Computed values

DFT-PBEsol gives a Zn-for-Be substitution (Zn_{Be}) in bromellite (beryllium monoxide) (defect charge of -2) a distance from Zn to O (the 4th nearest O) of 2.41 Å and a stretching force constant between Zn and O (the 4th nearest O) of 2.3 eV/Å². DFT-PBEsol predicts that rhombohedral IGZO (ZnInGaO4) [R3m] (site disorder neglected) has a distance from Zn to O (the nearest O) of 1.97 Å, a stretching force constant between Zn and O (the nearest O) of 5.4 eV/Å², a distance from Zn to O (the 2nd to 4th nearest O) of 2.00 Å, a stretching force constant between Zn and O (the 2nd to 4th nearest O) of 4.7 eV/Å², a distance from Zn to O (the 5th nearest O) of 2.52 Å and a stretching force constant between Zn and O (the 5th nearest O) of -0.7 eV/Å². DFT-r2SCAN gives Zn on Zr's site in monoclinic ZrO2 [P21/c] (charge -2) a distance from Zn to O (the 7th nearest O) of 2.54 Å and a stretching force constant between Zn and O (the 7th nearest O) of -1.2 eV/Å². DFT-HSE06 predicts that B4 zinc monoxide has a distance from Zn to O (the 3 nearest O) of 1.98 Å, a stretching force constant between Zn and O (the 3 nearest O) of 5.6 eV/Å², a distance from Zn to O (the 4th nearest O) of 1.99 Å and a stretching force constant between Zn and O (the 4th nearest O) of 5.2 eV/Å².